Task: estimate the r2SCAN-L result for GaY4PS2 (space group P2/m, #10).
Answer: volume 22.6 Å³/atom

Task: estimate the GGA-PBEsol result for Y3Au2CuAl3 (space group P-62m).
Answer: bulk modulus 99 GPa

Task: estimate the r2SCAN+D3(BJ)-ATM result for Sc2N (space group P63mc, #186) (biaxial ε_∥ = +3.6%, (11-20) plane).
Answer: density of states within about 0.2 eV of the Fermi level 0.772 states/eV per atom, energy relative to the unstrained cell 28.60 meV/atom and mean in-plane stress, positive in tension 7.605 GPa

Q: What does SG4 give for W2Nb3 (space group Fmmm, #69)?
A: The volume is 16.7 Å³/atom.

Task: estimate the Stillinger-Weber (force field) result for Zn2HgSeTe2 (space group P3m1, #156).
Answer: shear modulus (Hill average) 20.21 GPa, Young's modulus (Hill average) 54.07 GPa, elastic constant C11 78.44 GPa, elastic constant C12 40.75 GPa, elastic constant C13 41.68 GPa and elastic constant C33 97.40 GPa

Q: What does r²SCAN give for W3N (space group P6322, #182) (cell parameters taken from Ti3N)?
A: The phonon-limited resistivity at 300 K is 64.5 μΩ cm.

Q: What does r2SCAN+D3(BJ) give for Bi2Ca2O7 (space group C2/m, #12) (remark: without LO-TO splitting)?
A: The top optical phonon is 743 cm-1.

Task: estimate the rVV10 result for MoTiTaS6 (space group P3m1, #156).
Answer: density of states within about 0.2 eV of the Fermi level 0.465 states/eV per atom

Task: estimate the r²SCAN result for B2 NiAl (space group Pm-3m) (+6.75% shear strain between [001] and [110]).
Answer: lowest optical phonon at the zone centre (negative if imaginary) 265.1 cm⁻¹

Q: What does TM give for Ni4TeS3 (space group Pm, #6) (uniaxial strain ∥ [100]: +0.75%)?
A: The density of states within about 0.2 eV of the Fermi level is 0.735 states/eV per atom.

Task: estimate the GGA-PBEsol result for Rh2LiGe (space group Fm-3m, #225).
Answer: electron-phonon coupling constant λ 0.118 and electrons' mean free path at 300 K 32.55 nm

Q: What does HSE give for ZnInTi2 (space group P4/mmm, #123)?
A: The density of states within about 0.2 eV of the Fermi level is 0.818 states/eV per atom and the mean Fermi velocity is 3.031 10⁵ m/s.

Task: estimate the GGA-PBEsol result for tau-MnAl (space group P4/mmm) (-0.8% biaxial strain in the (110) plane).
Answer: lowest optical phonon at the zone centre (negative if imaginary) 294.8 cm⁻¹

Task: estimate the r²SCAN result for AgTaZr (space group P4/nmm, #129).
Answer: lattice constant a 3.418 Å, lattice constant c 9.853 Å, density 10.96 g/cm³ and mean distance to the nearest neighbour 2.876 Å

Task: estimate the PET-OMAD-S (machine-learned potential) result for Bi3Cs3SeS5 (space group Cm, #8).
Answer: volume 30.2 Å³/atom

Task: estimate the vdW-DF3-opt1 result for Mo2NbTa3 (space group P4/mmm, #123).
Answer: volume 16.8 Å³/atom

Task: estimate the HSE result for MoWSi4 (space group P4/mmm, #123).
Answer: density of states within about 0.4 eV of the Fermi level 0.062 states/eV per atom

Q: What does GGA-PBEsol give for trirutile Ta2MgO6 (uniaxial strain ∥ [110]: -0.8%) (remark: without LO-TO splitting)?
A: The top optical phonon is 882 cm-1.

Q: What does r²SCAN give for Zn5V (space group Cmmm, #65)?
A: The density of states within about 0.2 eV of the Fermi level is 0.394 states/eV per atom.

Q: What does HSE give for La2Au (space group P-3m1) (on the lattice of La2Ir)?
A: The lowest optical phonon at the zone centre (negative if imaginary) is 25.29 cm⁻¹.

Task: estimate the HSE result for LaNiGe2Sn (space group I4mm, #107).
Answer: calculated band gap 0.00 eV

Task: estimate the LDA result for Zn2Ag2Sr (space group I4/mmm, #139).
Answer: density of states within about 0.2 eV of the Fermi level 0.444 states/eV per atom

Task: estimate the SCAN0 result for AgLiS (space group F-43m, #216).
Answer: calculated band gap 2.27 eV

Task: estimate the r²SCAN result for Ni2TiZrGe4 (space group P4mm, #99) (at p = 20 GPa).
Answer: change in volume -11.18 %